Calculated properties

KScSnF$_6$ (P3, trigonal) by DFT-r2SCAN → m$_e$* (∥ ab) 1.2 mₑ, m$_e$*[001] 2.0 mₑ
Ba$_2$NdSbO$_6$ (R-3, rhombohedral) by DFT-r2SCAN → m$_e$* (∥ ab) 0.49 mₑ, m$_e$*[001] 0.50 mₑ
C20H14ClNO3 (P-1) by r²SCAN+rVV10 → effective electron mass at 17° to the b* axis 14 mₑ, electron mass 17° off the a-axis 28 mₑ
K$_2$Ca$_2$OsO$_6$ (C2/m, monoclinic) by DFT-r2SCAN → effective electron mass in the b direction 19 mₑ, electron mass 2° off the a-axis 22 mₑ
CsGaBr4 (Pnma) by r²SCAN+rVV10 → effective electron mass in the b direction 0.37 mₑ, m$_e$*[001] 0.62 mₑ, electron effective mass along [100] 1.5 mₑ
Cr(N2H5)2(SO4)2 (P-1) by r²SCAN+rVV10 → electron m* at 20° relative to the c axis 3.6 mₑ, electron m* at 17° relative to [1−11] 9.1 mₑ
SrGeO$_3$ (P2$_1$/c, monoclinic) by DFT-r2SCAN → electron m* at 9° relative to [10−1] 0.41 mₑ, electron m* at 16° relative to [101] 0.44 mₑ, effective electron mass in the b direction 0.45 mₑ
Sc2Se2S (Immm) by DFT-r2SCAN → electron effective mass along [100] 0.28 mₑ, m$_e$*[001] 0.51 mₑ, effective electron mass in the b direction 2.0 mₑ
botallackite (Cu$_2$(OH)$_3$Cl) by r²SCAN+rVV10 → effective electron mass in the b direction 1.8 mₑ, conduction-band effective mass along the [101] axis 14 mₑ
LaZnInSe$_3$ (P2$_1$/m, monoclinic) by r²SCAN+rVV10 → electron m* at 24° relative to [101] 0.44 mₑ, effective electron mass in the b direction 0.49 mₑ, electron m* at 9° relative to [10−1] 0.95 mₑ
VP2O6 (C2/c) by r²SCAN+U → m$_e$*[001] 0.43 mₑ, effective electron mass in the b direction 0.60 mₑ, effective electron mass along a* 0.66 mₑ
C$_9$H$_{13}$N$_5$O$_6$ (P-1, triclinic) by r²SCAN+rVV10 → electron mass 6° off the a-axis 2.5 mₑ, electron effective mass at 12° from the normal to the ab plane 12 mₑ, effective electron mass at 13° to the b* axis 41 mₑ
BaP$_3$ (P2$_1$/c, monoclinic) by r²SCAN+rVV10 → electron m* at 24° relative to the c axis 0.49 mₑ, effective electron mass in the b direction 1.8 mₑ, m$_e$* at 24° from the (100) plane normal 1.8 mₑ
C$_{13}$H$_{11}$BrO$_2$ (P2$_1$, monoclinic) by r²SCAN+rVV10 → electron effective mass at 2° from the normal to the ab plane 5.3 mₑ, effective electron mass in the b direction 14 mₑ, electron mass 2° off the a-axis 24 mₑ
LiBiAs$_2$O$_7$ (C2, monoclinic) by DFT-r2SCAN → electron m* at 9° relative to [10−1] 0.57 mₑ, effective electron mass in the b direction 1.3 mₑ, electron effective mass at 23° from the normal to the ab plane 1.7 mₑ
AsOF (Pna21) by r²SCAN+rVV10 → electron effective mass along [100] 1.3 mₑ, effective electron mass in the b direction 1.6 mₑ, m$_e$*[001] 1.7 mₑ